First-principles data

Calculations on zinc manganese phosphide (ZnMnP) in P4/nmm, tetragonal with MACE-MPA-0 (machine-learned potential) yield an elastic constant C44 of 38.18 GPa, a Poisson's ratio (Hill average) of 0.340, a longitudinal speed of sound in a polycrystal of 5.621 km/s, a transverse speed of sound in a polycrystal of 2.769 km/s and an elastic Debye temperature of 391.1 K.

Calculations on Nb2W5 in R-3m with PET-MAD-S 1.6 (machine-learned potential) yield an elastic constant C44 of 97.51 GPa, a Poisson's ratio (Hill average) of 0.288, a longitudinal speed of sound in a polycrystal of 4.542 km/s, a transverse speed of sound in a polycrystal of 2.478 km/s and an elastic Debye temperature of 323.1 K.

With PET-OMAD-S (machine-learned potential), we obtain for WRh₂Al intermetallic in P4/mmm, tetragonal an elastic constant C44 of 156.9 GPa, a Poisson's ratio (Hill average) of 0.270, a longitudinal speed of sound in a polycrystal of 5.715 km/s, a transverse speed of sound in a polycrystal of 3.206 km/s and an elastic Debye temperature of 443.1 K.

With MACE-MPA-0 (machine-learned potential), we obtain for VIrCo intermetallic in P6₃/mmc, hexagonal an elastic constant C44 of 108.4 GPa, a Poisson's ratio (Hill average) of 0.282, a longitudinal speed of sound in a polycrystal of 5.759 km/s, a transverse speed of sound in a polycrystal of 3.171 km/s and an elastic Debye temperature of 453.0 K.

With MACE-MPA-0 (machine-learned potential), we obtain for KLaO2 in P63/mmc an elastic constant C44 of 17.06 GPa, a Poisson's ratio (Hill average) of 0.277, a longitudinal speed of sound in a polycrystal of 4.857 km/s, a transverse speed of sound in a polycrystal of 2.699 km/s and an elastic Debye temperature of 334.4 K.

Calculations on Al5 As1 Sb4 in R3m, rhombohedral with PET-MAD-S 1.6 (machine-learned potential) yield an elastic constant C44 of 25.86 GPa, a Poisson's ratio (Hill average) of 0.272, a Vickers hardness (empirical estimate) of 4.354 GPa, a longitudinal speed of sound in a polycrystal of 4.734 km/s, a transverse speed of sound in a polycrystal of 2.650 km/s and an elastic Debye temperature of 288.6 K.

Calculations on In5 P3 Sb2 in R3m, rhombohedral with DFT-PBEsol yield an elastic constant C44 of 21.92 GPa, a Poisson's ratio (Hill average) of 0.305, a Vickers hardness (empirical estimate) of 3.651 GPa, a longitudinal speed of sound in a polycrystal of 4.057 km/s, a transverse speed of sound in a polycrystal of 2.150 km/s and an elastic Debye temperature of 233.1 K.

With SevenNet-l3i5 (machine-learned potential), we obtain for MnCo₃ intermetallic in R-3m, rhombohedral an elastic constant C44 of 85.73 GPa, a Poisson's ratio (Hill average) of 0.369, a longitudinal speed of sound in a polycrystal of 7.377 km/s, a transverse speed of sound in a polycrystal of 3.358 km/s and an elastic Debye temperature of 518.8 K.